First-principles data

With r2SCAN+rVV10, we obtain for hexagonal Dy(10-10) grown on orthorhombic InVO4(011) a closest atomic contact across the interface of 2.16 Å and an interface dipole (ID) of -1.36 eV.

Calculations on Pm-3m YPd3(100) on P-3m1 CaZn2P2(0001) with r2SCAN+rVV10 yield a closest atomic contact across the interface of 2.44 Å and an interface dipole (ID) of 0.447 eV.

With r2SCAN+rVV10, we obtain for P-6m2 WN(10-12) on Cmc21 Gd3GaO6(110) a closest atomic contact across the interface of 1.86 Å and an interface dipole (ID) of 1.60 eV.

Calculations on P-6m2 MoP(10-10) on Imma Ca3GeO(121) with r2SCAN+rVV10 yield a closest atomic contact across the interface of 2.78 Å and an interface dipole (ID) of 3.17 eV.

With r2SCAN+rVV10, we obtain for P-6m2 TaN(10-10) on Fd-3m ZnAl2O4(100) a closest atomic contact across the interface of 1.86 Å and an interface dipole (ID) of 1.43 eV.

Calculations on cubic LaSe(100) grown on cubic SrS(100) with r2SCAN+rVV10 yield a closest atomic contact across the interface of 3.01 Å and an interface dipole (ID) of 0.411 eV.

With r2SCAN+rVV10, we obtain for tetragonal NbPd3(101) grown on trigonal Te(10-10) a closest atomic contact across the interface of 2.73 Å and an interface dipole (ID) of 0.0411 eV.

With r2SCAN+rVV10, we obtain for hexagonal NiAs(10-10) grown on cubic CaS(100) a closest atomic contact across the interface of 2.57 Å and an interface dipole (ID) of 1.02 eV.